DFT results

| crystal | case | functional | remark | result |
|---|---|---|---|---|
| wet-etch step in which aqueous H$_{2}$O$_{2}$ breaks the Si-O bond of the SiO$_{2}$ cluster model Si(OH)$_{2}$F-OSiH$_{3}$ while keeping its own O-O bond | plus 3 explicit H2O, etchant conc. 1 M, proceeding associatively | ωB97M-V/C-PCM//B3LYP-D4 | this method missed its lab check | Gibbs free energy barrier at 25 °C (largest rise from the reactants or any preceding minimum) 80.2 kJ/mol; decadic logarithm of the Eyring–Polanyi rate per bond in s⁻¹ at 25 °C with etchant at 1 mol dm⁻³ -1.3 |
| aqueous cleavage of the Sn-O bond of Sn(OH)3-OIn(OH)2(H2O) (a cluster model of an oxide of In, Ga, Zn or Sn, such as IGZO or ITO) by H3PO4 | 1 M etchant, 3 more waters treated explicitly, bond from the metal to the incoming group forms first | LC-ωPBE-D3(BJ)/SMD//B3LYP-D4 | this method missed its lab check; the metal has fewer neighbors than in many solids, so may react far more easily than its film; the metal may hold too few waters; ωB97M-V's barriers on metals are below measured ones; forms with a further bridge, which can be much lower, were left out | Gibbs free energy barrier at 25 °C (largest rise from the reactants or any preceding minimum) 71.2 kJ/mol; decadic logarithm of the Eyring–Polanyi rate per bond in s⁻¹ at 25 °C with etchant at 1 mol dm⁻³ 0.3 |
| Si–O bond scission by water in the low-k SiOCH cluster model Si(CH$_{3}$)(OH)$_{2}$–OSiH$_{3}$ under aqueous conditions | neat H₂O, associative path, 3 added explicit H₂O | r2SCAN-D4/SMD//B3LYP-D4 | this method missed its lab check | Gibbs free energy barrier at 25 °C (largest rise from the reactants or any preceding minimum) 94.2 kJ/mol; lg(k/s⁻¹) per bond from Eyring theory in pure H2O at 25 °C -3.7 |
| the aqueous cleavage of the Si-N bond of Si(NHSiH3)3-NH2 (a cluster model of silicon nitride) by water (helped by ethylenediamine) | 3 further explicit waters, etchant at 1 mol/L, an alternative to the lowest path found, associative path | r2SCAN-D4/SMD//B3LYP-D4 | this method missed its lab check; ωB97M-V's Si-N barriers are far below those from measured etch rates | Gibbs free energy barrier at 25 °C (largest rise from the reactants or any preceding minimum) 61.2 kJ/mol |
| HF attack in water that cleaves the Si–N bond at the Si(NH$_{2}$)-NH corner of a Si$_{4}$(NH)$_{6}$ cage (a model of silicon nitride with the other corners H-capped) | 3 added explicit waters, c(etchant) = 1 mol/L, associative path instead of the lowest path located | LC-ωPBE-D3(BJ)/SMD//B3LYP-D4 | this method missed its lab check; ωB97M-V's Si-N barriers are far below those from measured etch rates | Gibbs free energy barrier at 25 °C (largest rise from the reactants or any preceding minimum) 7.2 kJ/mol |
| acidic Ga–As hydrolysis (cluster: Ga(OH)$_{2}$(H$_{2}$O)-AsH$_{2}$, model for: GaAs, etchant: aq. H$_{3}$O⁺) | hydrolytic pathway, 1 M etchant, 6 added explicit waters | ωB97M-V/SMD//B3LYP-D4 | this method missed its lab check; the metal has fewer neighbors than in many solids, so may react far more easily than its film; the metal may hold too few waters; ωB97M-V's barriers on metals are below measured ones | Gibbs free energy barrier at 25 °C (largest rise from the reactants or any preceding minimum) 81.1 kJ/mol; decadic logarithm of the Eyring–Polanyi rate per bond in s⁻¹ at 25 °C with etchant at 1 mol dm⁻³ -1.4 |
| aqueous cleavage of the B-N bond of B(OH)2-NHBH2 (a cluster model of boron nitride) by acid hydrolysis with H3O⁺ | plus 3 explicit H2O, etchant conc. 1 M, proceeding associatively | ωB97M-V/C-PCM//B3LYP-D4 | this method missed its lab check; probably too high, as the hydronium must stay beside the bond | Gibbs free energy barrier at 25 °C (largest rise from the reactants or any preceding minimum) 110.8 kJ/mol; decadic logarithm of the Eyring–Polanyi rate per bond in s⁻¹ at 25 °C with etchant at 1 mol dm⁻³ -6.6 |
| oxidative attack of the HO$_{2}$⁻ ion in water on the Si–Si bond of SiF$_{2}$-Si at a (100)-type edge of the hydrogen-terminated Si10 cage model of silicon | 3 extra explicit H2O, [etchant] = 1 M, multistep oxidation, not the lowest path found | ωB97M-V/C-PCM//B3LYP-D4 | this method missed its lab check; rough, as a constrained structure stands in for a saddle | Gibbs free energy barrier at 25 °C (largest rise from the reactants or any preceding minimum) 41.1 kJ/mol |
| Ge–Sn bond cleavage in GeH$_{2}$(OH)-SnH$_{3}$ (a cluster model of GeSn) by F⁻ in aqueous solution | 3 additional explicit water molecules, 1 M etchant, direct pathway without adduct formation | PBE0-D3(BJ)/SMD//B3LYP-D4 | this method missed its lab check | Gibbs free energy barrier at 25 °C (largest rise from the reactants or any preceding minimum) 129.8 kJ/mol; decadic logarithm of the Eyring–Polanyi rate per bond in s⁻¹ at 25 °C with etchant at 1 mol dm⁻³ -9.9 |
| cleavage of the Si–Si bond in the Si cluster model Si(SiH$_{3}$)$_{2}$F-SiH$_{3}$ by aqueous F⁻ | plus 3 explicit H2O, etchant conc. 1 M, proceeding associatively | ωB97M-V/SMD//B3LYP-D4 | this method missed its lab check | Gibbs free energy barrier at 25 °C (largest rise from the reactants or any preceding minimum) 71.6 kJ/mol; decadic logarithm of the Eyring–Polanyi rate per bond in s⁻¹ at 25 °C with etchant at 1 mol dm⁻³ 0.2; base-10 logarithm of the second-order rate constant per bond in L/(mol·s) from the Eyring equation at 25 °C and infinite dilution 0.2 |
| HF attack on the germanium model cluster GeH(OH)$_{2}$-GeH$_{3}$ with Ge–Ge bond rupture in aqueous solution | plus 3 explicit H2O, etchant conc. 1 M, proceeding associatively | ωB97M-V/C-PCM//B3LYP-D4 | this method missed its lab check; ωB97M-V's barriers for Ge and SiGe are far above those from measured etch rates | Gibbs free energy barrier at 25 °C (largest rise from the reactants or any preceding minimum) 147.7 kJ/mol; decadic logarithm of the Eyring–Polanyi rate per bond in s⁻¹ at 25 °C with etchant at 1 mol dm⁻³ -13.1 |
| Si–O bond-breaking reaction of H$_{3}$PO$_{4}$ with the tin silicate cluster Si(OH)$_{3}$-OSn(OH)$_{3}$ in water | 3 added explicit waters, c(etchant) = 1 mol/L, associative path instead of the lowest path located | ωB97M-V/C-PCM//B3LYP-D4 | this method missed its lab check; the metal has fewer neighbors than in many solids, so may react far more easily than its film; the metal may hold too few waters; forms with a further bridge, which can be much lower, were left out | Gibbs free energy barrier at 25 °C (largest rise from the reactants or any preceding minimum) 65.6 kJ/mol |
| aqueous cleavage of the Si-N bond of Si(SiH3)(NH2)2-NHSiH3 (a cluster model of silicon-rich nitride) by water (helped by H3PO4) | second alternative to the lowest reaction path found, via an associative mechanism, 3 extra explicit waters, c(etchant) = 1 mol/L | r2SCAN-D4/SMD//B3LYP-D4 | this method missed its lab check; ωB97M-V's Si-N barriers are far below those from measured etch rates | Gibbs free energy barrier at 25 °C (largest rise from the reactants or any preceding minimum) 61.5 kJ/mol |
| the aqueous cleavage of the Nb-O bond of NbO(OH)2-ONbO(OH)2 (a cluster model of Nb2O5) by HCl | 3 further explicit waters, etchant at 1 mol/L, its parts already together, a path on which the metal first binds the new group | ωB97M-V/C-PCM//B3LYP-D4 | this method missed its lab check; the metal has fewer neighbors than in many solids, so may react far more easily than its film; the metal may hold too few waters; ωB97M-V's barriers on metals are below measured ones; forms with a further bridge, which can be much lower, were left out | Gibbs free energy barrier at 25 °C (largest rise from the reactants or any preceding minimum) 79.7 kJ/mol; log10 of the reaction rate per bond in 1/s from the Eyring equation at 25 °C with the preassociated etchant complex at 1 M -1.2 |
| F⁻-induced Si–H bond scission in the SiGe model cluster SiH(GeH$_{3}$)F–H in water | plus 3 explicit H2O, etchant conc. 1 M, proceeding associatively | DLPNO-CCSD(T)/CBS//B3LYP-D4 plus ωB97M-V/SMD solvation | this method missed its lab check | Gibbs free energy barrier at 25 °C (largest rise from the reactants or any preceding minimum) 103.2 kJ/mol; decadic logarithm of the Eyring–Polanyi rate per bond in s⁻¹ at 25 °C with etchant at 1 mol dm⁻³ -5.3 |
| aqueous oxidation of the Ge-Ge bond of GeH2(GeH3)-GeH3 (a cluster model of germanium) by H2O2 with F⁻ | +3 explicit H2O, [preassociated etchant] = 1 M, one-step oxidation | r2SCAN-D4/SMD//B3LYP-D4 | this method missed its lab check; ωB97M-V's barriers for Ge and SiGe are far above those from measured etch rates | Gibbs free energy barrier at 25 °C (largest rise from the reactants or any preceding minimum) 108.3 kJ/mol; log10 of the reaction rate per bond in 1/s from the Eyring equation at 25 °C with the preassociated etchant complex at 1 M -6.2 |